Calculated properties

At the HISS level, O_i in a-InGaZnO₄ (quench rate 3 K/ps) (peroxide site, bond lengths at q = 0: O(1)–Ga 1.93 Å, O(1)–Ga 1.94 Å, O(2)–In 2.25 Å, O(2)–Zn 2.38 Å) (remark: a learned potential made the glass; not checked against measurements, and a related check on crystals missed; a single hole may be bound too weakly; one site in one model) shows a correlation energy U including structural relaxation of -0.72 eV.
At the DFT-HSE06 level, (O₂)_i in amorphous In–Ga–Zn–O (In:Ga:Zn = 3:2:1) (at the edge of a void, where it stays an S = 1 O₂ molecule at net charge 0, neither O attached to a metal atom) (remark: a learned potential made the glass; not checked against measurements, and a related check on crystals missed; one site in one model) shows a correlation energy U including structural relaxation of 0.18 eV.
According to DFT-r2SCAN, N on O's site in amorphous In-Ga-Zn oxide (In:Ga:Zn = 3:1:1) (at an O site originally bonded to In at 2.06 Å, In at 2.06 Å, In at 2.17 Å) (remark: a learned potential made the glass; not checked against measurements, and a related check on crystals missed; a single hole may be bound too weakly; one site in one model) has a correlation energy U including structural relaxation of 0.28 eV.
At the TASK level, interstitial H near the interface of HfO2/SiO2 on Si(110) (2.7 Å into the amorphous SiO2 from interface 3, the second interface of SiO2 with HfO2, bonded to 1 O at charge +1, bonded to 1 Hf at charge -1) (remark: one site in one model; its depth differs with its charge; the same calculation in HSE06 missed its lab check) shows a spacing of the (q/q−1) and (q+1/q) charge transition levels, U_eff = ε(q/q−1) − ε(q+1/q), at q = 0 of -2.05 eV.
According to HSE06 (relaxed in HSE06), N_O in amorphous In-Zn oxide (In:Zn = 2:1) (at an O site originally bonded to Zn at 1.87 Å, In at 2.04 Å, Zn at 2.05 Å) (remark: a learned potential made the glass; not checked against measurements, and a related check on crystals missed; one site in one model) has a correlation energy U including structural relaxation of 0.16 eV.
At the HISS level, interstitial H near the interface of SiO₂ with GaN of either polarity (GaN side of interface 1 ((0001) Ga face, adjoining SiO₂), distance 5.0 Å, bonded neighbors 1 N for charge +1 and 3 Ga for charge -1) (remark: one site in one model; the same calculation in HSE06 missed its lab check) shows a spacing of the (q/q−1) and (q+1/q) charge transition levels, U_eff = ε(q/q−1) − ε(q+1/q), at q = 0 of -1.96 eV.
According to HISS, a polar-face SiO₂/4H-SiC structure with one C atom near the interface replaced by Si (3.8 Å deep in 4H-SiC from interface 1, SiO₂ on the (0001) Si face, 4-fold Si-coordinated site) (remark: one site in one model; the same calculation in HSE06 missed its lab check) has a spacing of the (q/q−1) and (q+1/q) charge transition levels, U_eff = ε(q/q−1) − ε(q+1/q), at q = +1 of 0.58 eV.
At the DFT-HSE06 level, an O vacancy near the interface of amorphous Al2O3 on amorphous InGa3Zn2O8 (1.6 Å into the amorphous InGa3Zn2O8 from interface 2, at a site bonded to 1 Ga + 2 Zn) (remark: one site in one model; includes a wider rearrangement of the stack; a lower structure may be missing; this method missed its lab check) shows a spacing of the (q/q−1) and (q+1/q) charge transition levels, U_eff = ε(q/q−1) − ε(q+1/q), at q = +1 of -2.01 eV.
According to DFT-r2SCAN, N_O in amorphous In-Ga oxide (In:Ga = 1:5) (on a threefold-coordinated O site with Ga (1.83, 1.85 Å) and In (2.13 Å) neighbors in the pristine host) (remark: a learned potential made the glass; not checked against measurements, and a related check on crystals missed; a single hole may be bound too weakly; one site in one model) has a correlation energy U including structural relaxation of 0.82 eV.
At the HSE06 (relaxed in HSE06) level, (O₂)_i in amorphous In–Ga–Zn–O (In:Ga:Zn = 2:3:1) (at the edge of a void, where it stays an S = 1 O₂ molecule at net charge 0, neither O attached to a metal atom) (remark: a learned potential made the glass; not checked against measurements, and a related check on crystals missed; one site in one model; includes a lasting rearrangement of the glass) shows a correlation energy U including structural relaxation of -0.08 eV.
According to DFT-r2SCAN, an N vacancy near the interface of SiO2 on Si3N4 (3.1 Å into the amorphous Si3N4 from interface 1, at a site bonded to 3 Si) (remark: one site in one model; the same calculation in HSE06 missed its lab check) has a spacing of the (q/q−1) and (q+1/q) charge transition levels, U_eff = ε(q/q−1) − ε(q+1/q), at q = +2 of -0.33 eV, a spacing of the (q/q−1) and (q+1/q) charge transition levels, U_eff = ε(q/q−1) − ε(q+1/q), at q = +1 of 1.67 eV and a spacing of the (q/q−1) and (q+1/q) charge transition levels, U_eff = ε(q/q−1) − ε(q+1/q), at q = 0 of 0.84 eV.
According to TASK, interstitial H near the interface of Si4O5N2 on Si(001) (5.5 Å into the Si from interface 1, bonded to 2 Si at charge +1, bonded to 1 Si at charge -1) (remark: one site in one model; its depth differs with its charge; the same calculation in HSE06 missed its lab check) has a spacing of the (q/q−1) and (q+1/q) charge transition levels, U_eff = ε(q/q−1) − ε(q+1/q), at q = 0 of 0.00 eV.